Crystal & Space group & Case & Functional & Remark & Result \\
\hline
antipolar orthorhombic (Pbca) Hf0.5Zr0.5O2 & - & clamped to the polar phase's (101) plane at +2% biaxial strain, in its own lowest orientation, one quasi-random Hf16Zr16O64 cell & HSE06 on r2SCAN+rVV10 geometries & not checked against measurements & offset of the highest occupied level from that of the polar Pca2_1 film, aligned at the anions -0.12 eV; conduction-band offset relative to the polar Pca21 film (anion-aligned) -0.24 eV \\
diamond cubic Si & Fd-3m & Sb on Si's site next to Te on Si's site, in its lowest form at each charge & r²SCAN & the pair may not be bound & ε(+2/+1) − E$_{v}$ 0.08 eV; linear pressure coefficient of ε(+2/+1) − E$_{VBM}$ -10 meV/GPa; pressure derivative of the (+2/+1) level depth below the conduction-band minimum -7 meV/GPa \\
7.5 O/nm² adsorbed on the initially bare 4H-SiC (11-20) surface & - & reaction 1/2 O2(g) → O(surface), 1.07 nm² cell & r2SCAN+rVV10 & this method missed its lab check on metals; a rebuilt layer, which a real surface needn't reach & average ΔE of reaction over the coverage range from zero to the present coverage -4.42 eV; average reaction energy from 3.7 per nm² to this coverage -4.75 eV \\
the reaction Al(CH3)3* → Al(CH3)2* + CH3* on Al/Co-terminated CoAl(110) precovered with 6.6 Cl per nm² & - & 0.91 nm² cell & harmonic transition-state theory on rev-vdW-DF2 & this method missed its lab check on clean surfaces' barriers; the saddle has no imaginary mode on a rigid slab; the layer rearranges into a higher form than its reference, and a lower one may exist; DFT didn't follow the whole path & log₁₀ of the forward rate constant k$_{f}$ (s⁻¹) at 200 °C 7.4; log₁₀ of the forward rate constant k$_{f}$ (s⁻¹) at 300 °C 7.9; log₁₀ of the forward rate constant k$_{f}$ (s⁻¹) at 400 °C 8.2; log10 k$_{b}$ (s⁻¹ per site, unit coverages) at 300 °C 4.6 \\
substrate-free TiO$_{2}$ film (tetragonal rutile, P42/mnm) with (110) orientation and 6 layers of cations & - & 2×1 cell, bare, doped with 2 Sm for Ti and 1 O vacancy per 38 Å² cell, dopants in the outermost cation layer & PBEsol on r2SCAN+rVV10 geometries & not checked against measurements; includes a lasting rearrangement of the host & solution energy (taking up bixbyite Sm2O3 and giving off rutile TiO2) 0.277 eV per Sm; E$_{vac}$ offset change vs. undoped film (dopant-side face − far face) -0.39 eV \\
SiO$_{2}$(101) (α-cristobalite, 4.9 single silanols/nm²) & - & band of the bend of OH bonded to Ga and Hf (mixed with the Hf-O stretch of O bonded to Ga and Hf; Hf-O stretch of OH bonded to Hf; one mode per cell) at the reacting site after the step Hf-O-H* + GaMe3 → Hf-O-GaMe2* + CH4 (earlier: HfCl4 binds at O-H and loses Cl as HCl, then H2O replaces the grafted group's Cl with OH, releasing HCl (three times)), 1.6 nm² cell & GGA-PBEsol & such values missed their lab check in r2SCAN+rVV10; the product may have lower forms & ω$_{harm}$ 633 cm-1 \\
β-Si$_{3}$N$_{4}$ & - & Ge–P complex (GeSi–PSi), net spin 1 μB at charge 0 and 0 μB at charge -1, in a metastable form at charge -1 & r²SCAN & one charge is never the lowest (negative U) & offset ΔQ of the potential energy curve minima for charge states 0 and -1 3.21 amu^½ Å; maximum atomic displacement between charge states 0 and -1 0.56 Å \\
elementary step H$_{2}$O* → OH* + H* on Cl-covered Rh(211) with 5.6 preadsorbed Cl atoms per nm² & - & 1.07 nm² cell & rev-vdW-DF2 & not checked against measurements & reaction energy for separately adsorbed reactants and products 0.45 eV \\
interstitial B at the coincidence interface of C54 TiSi2(001) with N-terminated wurtzite AlN(000-1) & - & most stable interstitial site, one solute atom per 0.79 nm², matched at 4:9 surface cells, rotated by 0.1°, AlN strained by 2.5% and 1.9%, with a the shortest axis and c the longest & r²SCAN & not checked against measurements; an idealized interface, with no sites tried inside the AlN & segregation energy relative to an interstitial site in bulk TiSi$_{2}$ (negative = favourable) -1.97 eV \\
fluorinated In$_{2}$O$_{3}$(111) surface of the bixbyite phase at a F coverage of 3.4 nm⁻² & - & reaction In* + F* + NH3(g) → In(NH2)* + HF(g) at a top In atom (originally bonded to 3 O and 3 F), 1.78 nm² cell & r2SCAN+rVV10 & not checked against measurements & ligand uptake energy (negative = exothermic) 0.61 eV \\
hydroxylated (-111) surface of monoclinic HfO$_{2}$ (2.3 terminal OH/nm², 2.3 bridging OH/nm², 2.3 H$_{2}$O/nm²) & - & Cl atom (bonded to Hf of the surface; accepting 3 H bonds from O) of reacted HCl (split into Cl (on Hf) and H (on O)), coverage 0.76 per nm² & PBEsol ΔSCF on r2SCAN+rVV10 geometries & its lab check passed, but had no case like this; other products may be lower & Cl 2p3/2 binding energy (referenced to the vacuum level of the adsorbate-free surface, calibrated to one measured line) 203.43 eV \\
(111)-oriented bixbyite Y$_{2}$O$_{3}$ with a clean surface & - & reaction Y* + 3 HCl(g) + PEt3(g) → Y vacancy holding 3 H + YCl3(PEt3)(g) at a top Y atom (originally bonded to 5 O), 1.94 nm² cell & RPBE//r2SCAN+rVV10 & not checked against measurements & net reaction energy per atom removed -1.81 eV \\
clean rutile SnO$_{2}$(110) & - & ordered monolayer of the alcohol C12H26O (R-OH → RO* + H*, R = dodecyl, H* on a surface anion), 2.33 molecules per nm², 1 per cell & rev-vdW-DF2 & this kind of calculation missed its lab check; sensitive to the slab's thickness; such tilts were far too large & cant angle of the chains from the surface normal 66 deg \\
θ-Al$_{2}$O$_{3}$ & C2/m & Mg–vacancy complex (MgAl–VAl), charge -1, spin 3/2, on the Al site with 4 O at a mean 1.77 Å and the Al site with 6 O at a mean 1.93 Å, about Cs symmetry, nucleus: Al with 6 O at 1.82 to 1.95 Å, 4.78 Å from the atom with the most spin, mean of 2 alike & PBEsol on HSE06 geometries & the ground state is unsure; the isotropic part lacks core polarization & a$_{iso}$(²⁷Al) -7.72 MHz; ²⁷Al anisotropic hyperfine constant b (A∥ = a + 2b) 0.34 MHz \\
(2×1) Ge(100) with one hydrogen atom chemisorbed on each atom of the surface dimers & - & etch step (*Ge)2(*GeH)Ge(CH3) + H2O(g) → (*Ge)2Ge(CH3)(OH) + *GeH2 (H2O breaking the Ge-Ge dimer bond), 1.28 nm² cell & r2SCAN+rVV10 & - & length of the new germanium–oxygen bond in the reaction product 1.82 Å; length of the new germanium–hydrogen bond in the reaction product 1.53 Å \\
amorphous InGaZnO_x (In/Ga/Zn molar ratio 3/1/2) & - & O atom (neighbours Ga at 1.82 Å (which has 4 O), Zn at 2.00 Å (3 O), In at 2.11 Å (5 O), Zn at 2.24 Å (6 O); 2.41 Å from the defect) at an O vacancy holding one H (charge -1; as H on metal; the missing O was bonded to 1 In and 2 Zn; nearest metals Zn at 1.8 Å, In at 1.9 Å, Zn at 1.9 Å, In at 3.1 Å and Ga at 3.5 Å) & LAK ΔSCF on r2SCAN geometries & not checked against measurements; a learned potential made the glass; it may ionize in a larger cell; metals trap two of the electrons, and in HSE06 such forms are almost never as stable as charge +1; without the cell's charged background, about 0.2 eV higher per unit of positive charge & O 1s core-level binding energy shift relative to the O average in the defect-free film -0.17 eV \\